| formula | space group | method | formation enthalpy [eV atom⁻¹] |
|---|---|---|---|
| Zn3BaSe4 | P3121 | r2SCAN+rVV10 | -1.2 |